DFT results

Crystal  Space group  Method  Elastic modulus c11 [GPa]  Elastic modulus c12 [GPa]  Elastic modulus c13 [GPa]  Elastic modulus c22 [GPa]  Elastic modulus c23 [GPa]  Elastic modulus c33 [GPa]
C12H8CdN2O3S2  P-1  r2SCAN+rVV10  41.5  12.0  5.4  39.0  19.4  40.3